Computed values

pristine Ir(111) surface, reaction CoCp2 → Co(C5H5)* + C5H5* (dissociative adsorption), periodic surface cell, 1.02 nm² by r2SCAN+rVV10 (remark: the saddle covers only a later part of the step; the saddle may be that of another motion) => TS bond length r(Co–C), shortest of 5 bonds broken in the reaction 1.95 Å, length of the longest of 5 scissile Co–C bonds in the TS geometry 3.80 Å, νi(TS), lower bound 92 cm⁻¹
a-C:H with 36 at.% H (modeled as C96H54), reaction C=C + HBr → C(Br)-CH of one molecule with one C=C bond, at one 1.37 Å bond picked for a low product, with the attacked C bonded to 1 H and 2 C, and the double bond's other C to 3 C at angles of 108° and 127° to the bond by rev-vdW-DF2 on r2SCAN+rVV10 geometries (remark: the same calculation in r2SCAN+rVV10 missed its lab check on reaction energies; the glass is a bond-switching model) => energy change on reaction, starting from the free gas and the gas-free glass (negative when favoured) -1.71 eV
subsurface interstitial N under the Co/Si-terminated CoSi(100) surface, 1.3 N atoms/nm², most stable site 2.15 to 4.3 Å deep by rev-vdW-DF2 (remark: this method missed its lab check on pure metals; the clean slab may be magnetic) => solution energy of nitrogen with respect to gaseous NH3 less 3/2 H2 (exothermic negative) 2.99 eV
amorphous 1:1:2 indium-gallium-zinc oxide, pristine by LAK on r2SCAN geometries (remark: such values missed their lab check, which had only other elements; a learned potential made the glass) => site- and sample-averaged magnitude of the quadrupolar coupling C_Q for ¹¹⁵In (8 quenched samples) 206 MHz, ¹¹⁵In NMR quadrupolar coupling C_Q (mean absolute value, minimum over 8 melt-quench models) 198 MHz, average magnitude of the ¹¹⁵In quadrupole coupling constant C_Q, highest of 8 melt-quenched structures 222 MHz, 1σ scatter of the mean absolute C_Q = e²qQ/h of ¹¹⁵In over 8 quenched samples 9 MHz
reactant complex of the gas-phase ligand exchange WOF4 + Al(N(CH3)2)3 → WO(N(CH3)2)F3 + Al(N(CH3)2)2F, singlet state by ωB97X-D3(BJ) => d(W–F) for the bond broken by the reaction 1.85 Å, Mayer bond order of the reaction's scissile W–F bond 1.05, d(Al–N) for the bond broken by the reaction 1.97 Å, Mayer bond order of the reaction's scissile Al–N bond 0.56, distance between the W and N atoms that become bonded in the reaction 2.16 Å, Mayer bond order of the new W–N bond made by the reaction 0.73
4H-SiC (space group P63mc), S on C's site next to interstitial C, on the hexagonal site of C, net spin 0 μB at charge 0 and 1 μB at charge -1 by DFT-r2SCAN (remark: it has rearranged away from the named sites; from an extrapolated curve; such values missed their lab check) => structural relaxation energy of the q = -1 state from the atomic positions of the q = 0 state 0.41 eV, Huang–Rhys factor in charge state -1, starting from the geometry of charge state 0 7.0
clean (111) surface of copper, one impact of a neutral 5 eV Cl atom, incident at 90° to the surface plane, undeflected path 0.71 Å from one Cu and 1.90 Å from a second, both in the topmost layer, target temperature 0 K, depth increasing inward from the highest host atom by r2SCAN molecular dynamics (remark: the total energy wasn't well conserved; one trajectory, not a mean) => projectile kinetic energy at 1.3 fs 6.74 eV, projectile kinetic energy at 11.4 fs 7.67 eV, projectile kinetic energy at 21 fs 8.07 eV, projectile kinetic energy at 31.9 fs 2.31 eV, projectile kinetic energy at 34.1 fs 1.69 eV, projectile kinetic energy at 53.8 fs 2.34 eV
Si2N2O (space group Cmc21), Cu on Si's site, net spin 2 μB at charge -1 and 1 μB at charge -2 by DFT-r2SCAN => mass-weighted structural difference ΔQ = (Σ mi ΔR_i²)^½ between charge states -1 and -2 1.19 amu^½ Å, peak atomic displacement for the -1/-2 charge-state pair 0.10 Å
amorphous In-Zn oxide (In:Zn = 1:1), O atom (bonded to 2 In and 2 Zn at 1.97 to 2.27 Å), defect-free, quenched sample 5 by HSE06 on r2SCAN geometries (remark: such values missed their lab check; a learned potential made the glass) => ¹⁷O quadrupolar coupling constant C_Q 2.46 MHz
amorphous GaZnO_x (Ga/Zn = 2/1), O atom (bonded to 3 Ga; 3.25 Å from the defect) at an O vacancy holding one H (charge +1; as H on metal; the missing O was bonded to 2 Ga and 1 Zn; nearest metals Ga at 1.6 Å, Zn at 1.9 Å, Ga at 2.1 Å, Zn at 3.4 Å and Zn at 3.7 Å) by DFT-r2SCAN (remark: such values missed their lab check; a learned potential made the glass) => ¹⁷O quadrupolar coupling constant C_Q 3.71 MHz, asymmetry parameter η of the electric field gradient tensor 0.76
bare Rh(111), band of the antisymmetric C-H stretch of CH3 bonded to three Rh (2 modes per cell) at the reacting site after the step InMe3 → InMe2* + Me*, 1.0 nm² cell by DFT-PBEsol (remark: not checked against measurements; the product may have lower forms) => integrated IR absorption intensity per cell, polarised along the surface normal 0.0 km/mol
interstitial O at the interfaces of SiO2 with both polar surfaces of 4H-SiC, 5.0 Å into the amorphous SiO2 from interface 2, the C face, (000-1), of 4H-SiC against SiO2, bonded to 2 Si at charge 0, bonded to 2 Si at charge -2, Fermi level at the VBM of 4H-SiC, against O2 molecules by DFT-r2SCAN (remark: one site in one model; its depth differs with its charge; not checked against measurements) => E_form(q = -1) 2.67 eV
amorphous GaZnO_x (Ga/Zn = 1/1), O atom (bonded to 1 Ga and 3 Zn; 3.28 Å from the defect) at an O vacancy holding one H (charge +1; as H on metal; the missing O was bonded to 1 Ga and 2 Zn; nearest metals Zn at 1.7 Å, Zn at 2.0 Å, Ga at 2.9 Å, Ga at 3.0 Å and Ga at 3.4 Å) by HSE06 on r2SCAN geometries (remark: such values missed their lab check; a learned potential made the glass) => ¹⁷O quadrupolar coupling constant C_Q -3.38 MHz
Sn(NH2)2Cl2···NH3 precursor complex on the gas-phase protolysis pathway to Sn(NH2)3Cl + HCl, singlet state by ωB97X-D3(BJ) => entropy with respect to the infinitely separated reactants (298 K, 1 bar) -158.7 J/(mol K), overall charge on the first reactant's atoms by Hirshfeld (stockholder) partitioning -0.33 e
amorphous In-Ga-Zn oxide (In:Ga:Zn = 4:2:3), Zn atom (bonded to 4 O; 3.40 Å from the defect) at an O vacancy with one H 2.2 Å away (charge -1; as H on metal; the missing O was bonded to 1 In, 1 Ga and 2 Zn; the metals nearest to the vacant site are Zn at 1.4 Å, Ga at 1.5 Å, Zn at 2.0 Å, In at 2.4 Å and Zn at 3.4 Å) by HSE06 on r2SCAN geometries (remark: such values missed their lab check; a learned potential made the glass; it may ionize in a larger cell; metals trap two of the electrons, and in HSE06 such forms are almost never as stable as charge +1) => ⁶⁷Zn NQCC (C_Q) 8.2 MHz
amorphous 3:1:2 indium-gallium-zinc oxide, O atom (bonded to 1 In and 2 Ga; 3.04 Å from the defect) at two interstitial H from a split H2 (charge 0; as one H on metal and a hydroxyl; the metals nearest to either H are Zn at 1.6 Å, Zn at 1.9 Å, Ga at 2.3 Å, Zn at 2.5 Å and In at 2.7 Å) by LAK on r2SCAN geometries (remark: such values missed their lab check; a learned potential made the glass; includes a lasting rearrangement of the glass) => ¹⁷O quadrupolar coupling constant C_Q 4.59 MHz
OsAl (space group Pm-3m, #221), free-standing 0.57 nm diameter [111] nanowire, modeled as a periodic Al5Os5 cell of 10 atoms by DFT-r2SCAN (remark: partly reconstructed from the ideal cut; magnetic here, unlike the bulk, perhaps spuriously; functionals differ widely on its moments) => DOS at EF 0.397 states/(eV atom)
fluorinated w-ZnO(10-10), 11.9 F nm⁻², surface Zn atom (bonded to 2 F and O, and to Cl of the adsorbate; 1.3 Å below the adsorbate-free surface's top heavy atom) beside reacted BCl3 (split into BCl2 (on O) and Cl (on Zn)), adsorbate coverage of 0.75 per nm² by r2SCAN on r2SCAN+rVV10 geometries (remark: the surface is metastable, as it has a lower form; other products may be lower) => ground-state q_Bader(Zn) 1.41 e, Bader charge on Zn in the core-hole state, including the charge of the hole 2.01 e
Ta3N5 in the amorphous state, one He atom, at one cell's bottleneck, in a ring of 5 Ta and 5 N atoms, centred 1.91 Å from the nearest atom of the undisturbed glass, closest contact He to Ta 2.10 Å by rev-vdW-DF2 on r2SCAN+rVV10 geometries (remark: not checked against measurements; a learned potential made the glass; bonds of the glass change) => bottleneck energy of the easiest permeation path through the glass, relative to the permeant in vacuum 1.65 eV, percolation barrier for diffusion through the glass, measured from the deepest site 1.65 eV
Ni(111) with an adatom, reaction Ni* + 2 HCl(g) + N2H4(g) → NiCl2(N2H4)(g) + H2(g) at the added Ni atom (originally bonded to 3 Ni), 1.30 nm² cell by r2SCAN+rVV10 (remark: not checked against measurements) => overall reaction energy per atom removed -1.63 eV
OH-terminated amorphous SiO2 (4.1 OH nm⁻²), band of the O-C stretch of CH3 bonded to O (the 2nd highest in wavenumber of 3 such; one mode per cell) at the reacting site before the step O-H* + O-Hf(OMe)3* → (O)2Hf(OMe)2* + MeOH (earlier: Hf(OMe)4 monomer binds at O-H and loses OMe as MeOH), supercell cross-section 1.5 nm² by rev-vdW-DF2 (remark: such values missed their lab check in r2SCAN+rVV10; one small patch, and a learned potential made the glass) => harmonic wavenumber 1113 cm⁻¹
amorphous GaZnO_x (Ga/Zn = 5/1), Ga atom (bonded to 5 O; 2.95 Å from the defect) at interstitial H (charge -1; as a hydroxyl; nearest metals Ga at 2.5 Å, Zn at 2.6 Å, Ga at 2.7 Å, Zn at 2.8 Å and Ga at 3.0 Å) by DFT-r2SCAN (remark: not checked against measurements; a learned potential made the glass; metals trap two of the electrons; without the cell's charged background, about 0.2 eV higher per unit of positive charge; with the core hole its sign may differ) => Ga 1s binding energy shift in the initial-state approximation, relative to the Ga mean in the pristine film -0.02 eV, change in the atom's initial-state Ga 1s binding energy on introducing the defect 0.02 eV
calcium fluoride (space group Fm-3m, #225), point defect Br_F by DFT-r2SCAN (remark: this charge state isn't settled) => Br–F nearest-neighbour bond length for charge +4 1.92 Å, off-center displacement of Br (charge state +4) 0.01 Å
CH3CH(CH3)NCCH3 on η2-CuAl(001), Al/Cu termination, axes chosen so that b < c < a by rev-vdW-DF2 (remark: this method missed its lab check) => formation energy relative to CH4(g), NH3(g) and H2(g) 3.10 eV
amorphous In-Zn oxide (In:Zn = 1:3), Zn atom (bonded to 4 O; 2.64 Å from the defect) at an O vacancy holding one H (charge +1; as H on metal; the missing O was bonded to 1 In and 3 Zn; nearest metals Zn at 1.8 Å, In at 2.1 Å, Zn at 2.5 Å, Zn at 2.6 Å and Zn at 2.9 Å) by HSE06 on r2SCAN geometries (remark: such values missed their lab check; a learned potential made the glass) => ⁶⁷Zn NQCC (C_Q) 29.8 MHz
Ru2Al3 (space group I4/mmm, #139), copper diffusion via vacancies, substitutional on the Al site, paired with V_Al by DFT-r2SCAN => copper Bader net charge in the minimum-energy state -0.62 e, local magnetic moment on Cu in the most stable configuration 0.02 μB, ground-state relaxation volume -9.1 Å³, shortest Cu-Al distance in the lowest-energy state 2.52 Å, shortest Cu-Ru distance in the lowest-energy state 2.57 Å
carbon (space group Fd-3m, #227), Si on C's site at the Lomer edge dislocation, Burgers vector 1/2⟨110⟩, line along ⟨110⟩, glide plane (001), core structure: 5/7 ring, one defect per 10.1 Å of line by HSE06 on r2SCAN geometries (remark: the same calculation in r2SCAN missed its lab check in Si; the crystal between the cell's cores is strongly sheared) => binding energy to the dislocation (positive = attractive) at a Fermi level 0.03 eV above the VBM 4.52 eV, binding energy to the dislocation (positive = attractive) at a Fermi level 4.49 eV above the VBM 4.52 eV
clean InAs(110), reaction P2(g) → P2* (adsorption of a growth species), 1.57 nm² cell by HSE06-D3(BJ)//r2SCAN+rVV10 (remark: not checked against measurements) => adsorption energy (negative values indicate binding) -1.13 eV
amorphous InZnO_x (In/Zn = 2/1), O atom (bonded to 4 In; 3.45 Å from the defect) at an O vacancy with one H 3.1 Å away (charge -1; as H on metal; the missing O was bonded to 3 In; the metals nearest to the vacant site are In at 1.5 Å, In at 2.1 Å, In at 2.4 Å, Zn at 2.4 Å and In at 3.6 Å) by HSE06 on r2SCAN geometries (remark: such values missed their lab check; a learned potential made the glass; it may ionize in a larger cell; metals trap two of the electrons, and in HSE06 such forms are almost never as stable as charge +1; includes a lasting rearrangement of the glass) => ¹⁷O quadrupolar coupling constant C_Q -1.78 MHz
ZrSiO4 (space group I41/amd), P on Si's site, charge 0, spin 1/2, about Cs symmetry, nucleus: Zr with 8 O at 2.19 to 2.33 Å, with the most spin by r2SCAN on HSE06 geometries (remark: hardly checked against measurements for such a metal; this charge is never the stable one; the orbital term is left out, and may be large; the isotropic part lacks core polarization; in a test radical the isotropic part was over 25% off the all-electron value) => anisotropic component (A∥ − A_iso)/2 of the ⁹¹Zr hyperfine tensor 20.9 MHz
rhombohedral YOF (space group R-3m), Pt on Y's site by DFT-r2SCAN (remark: the spin is unsure) => local magnetic moment on the Pt atom in charge state 0, within its PAW sphere 0.51 μB
a-InGaZnO4 obtained at a quenching rate of 3 K ps⁻¹, O atom (bonded to 3 In and 1 Zn; 2.76 Å from the defect) at an O vacancy with one H 2.2 Å away (charge -1; as H on metal; the missing O was bonded to 2 Ga and 1 Zn; the metals nearest to the vacant site are Ga at 1.6 Å, Ga at 1.6 Å, Zn at 2.1 Å, Ga at 3.2 Å and Zn at 3.4 Å) by DFT-r2SCAN (remark: not checked against measurements; a learned potential made the glass; metals trap two of the electrons, and in HSE06 such forms are almost never as stable as charge +1; without the cell's charged background, about 0.2 eV higher per unit of positive charge; with the core hole its sign may differ) => O 1s binding energy shift in the initial-state approximation, relative to the O mean in the pristine film -0.03 eV, change in the atom's initial-state O 1s binding energy on introducing the defect -0.16 eV